DFT results

hybrid DFT (HSE06) gives CaLaMg4 (space group Immm, No. 71) a bulk modulus of 28 GPa.